With DFT-r2SCAN, we obtain for LiPO₃ [P2₁/c] an elastic tensor component C11 of 91.1 GPa, an elastic tensor component C12 of 12.3 GPa, an elastic tensor component C13 of 28.0 GPa, an elastic tensor component C22 of 80.6 GPa, an elastic tensor component C23 of 13.7 GPa and an elastic tensor component C33 of 47.6 GPa.
With DFT-r2SCAN, we obtain for ZrCu₄Al [P6/mmm] an imaginary dielectric function ε2 (interband only) at 3 eV of 10 and an imaginary dielectric function ε2 (interband only) at 5 eV of 8.1.
Calculations on La₂MgZnSe₅ [Cmc2₁] with r2SCAN shifted to the HSE06 gap yield a RI (long-wavelength limit) of 2.72, an electronic part of the relative permittivity (εel) of 7.42, a n at 589 nm of 3.02, an optical anisotropy Δn in the long-wavelength limit of 0.014, a birefringence Δn at 589 nm of 0.043 and an E_onset (direct absorption, α = 1/μm) of 2.13 eV.
Calculations on RbKReH9 [Pnma] with DFT-r2SCAN yield an EFG tensor eigenvalue Vzz for Rb of -4.26 ×10²¹ V/m², an EFG asymmetry (Rb) of 0.08, an unsigned quadrupole coupling constant (QCC) of Rb of 13.7 MHz, a highest Rb NQR frequency of 6.87 MHz, an EFG tensor eigenvalue Vzz for K of 0.34 ×10²¹ V/m² and an EFG asymmetry (K) of 0.05.
Calculations on C6H20N4Si [P-1] with r2SCAN+rVV10 yield an electron density-of-states effective mass of 0.79 m_0, an effective density of states for electrons at T = 300 K of 1.8e+19 per cm³, an energy distance from the lowest conduction band to the next of 1.00 eV, a hole eff. mass of 3.3 m_0, a density of states effective mass of holes of 5.3 m_0 and an effective DOS Nv (T = 300 K) of 3e+20 per cm³.
Calculations on ZrCoCuSi2 [I-4m2] with DFT-r2SCAN yield an E_f of -0.60 eV/atom.
With DFT-r2SCAN, we obtain for CaAgIn [P6̄2m] an EFG tensor eigenvalue Vzz for Ca of -0.23 ×10²¹ V/m², an EFG asymmetry (Ca) of 0.18, an unsigned quadrupole coupling constant (QCC) of Ca of 0.231 MHz, a highest Ca NQR frequency of 0.049 MHz, an EFG tensor eigenvalue Vzz for In of -5.01 ×10²¹ V/m² and an EFG asymmetry (In) of 0.03.
With r2SCAN+rVV10, we obtain for K₃ICl₂ [P3̄m1] an electron density-of-states effective mass of 0.42 m_0, an effective density of states for electrons at T = 300 K of 6.9e+18 per cm³, an energy distance from the lowest conduction band to the next of 1.41 eV, a hole eff. mass of 2.4 m_0, a density of states effective mass of holes of 5.2 m_0 and an effective DOS Nv (T = 300 K) of 3e+20 per cm³.
Calculations on Ca₄P₂O [I4/mmm] with DFT-r2SCAN yield an average Ca Bader charge of 1.44 e, an average P Bader charge of -2.12 e and an average O Bader charge of -1.52 e.
Calculations on CdZnSe₂ [I4̄2d] with r2SCAN+rVV10 yield a mean Cd Bader volume of 21.7 Å3, a mean Zn Bader volume of 14.7 Å3 and a mean Se Bader volume of 32.2 Å3.
With r2SCAN+rVV10, we obtain for Na₃Pm₂AcS₆ [C2/m] an energy separation ΔE to the next valence band of 0.00 eV.
With DFT-r2SCAN, we obtain for Sr3Pd5Al6 [Pmmn] a Drude plasma energy ħΩ_p of 3.90 eV, a root-mean-square Fermi velocity of 4.99 ×10⁵ m/s, an electrical resistivity times electron MFP of 17.6 ×10⁻¹⁶ Ω m², a smallest principal plasma frequency of 2.10 eV, a plasma frequency along the direction where it is highest of 4.90 eV and a resistivity scaling figure of merit ρλ for the best axis of 11.5 ×10⁻¹⁶ Ω m².
Calculations on NaSbF₄ [P2₁/c] with r2SCAN+rVV10 shifted to the HSE06 gap yield an E_onset (direct absorption, α = 1/μm) of 5.72 eV, a calculated absorption onset energy minus bandgap of 0.15 eV, an E_onset (direct absorption, α = 10/μm) of 5.78 eV, a linear absorption coefficient (direct transitions, 589 nm) of 0.00 per μm and a η_max of an ideal 0.5 μm thick solar cell (direct transitions only) of 0.0 %.
Calculations on Sb-121 Mossbauer data on Ba₃Pt₂Sb₄ [C2/m] with r2SCAN+rVV10 yield a mean isomer shift δ with respect to InSb of 0.32 mm/s.
With DFT-r2SCAN, we obtain for Ti₅Ge₂Sb₂ [Cmce] an average interband contribution to Im(ε) in the 800–2500 nm range of 36.
With r2SCAN + spin-orbit coupling, we obtain for Tl₃AgI₅ [P6̄2c] an energy separation of the spin-split valence bands of 0.00 meV and a conduction band spin-splitting energy of 4 meV.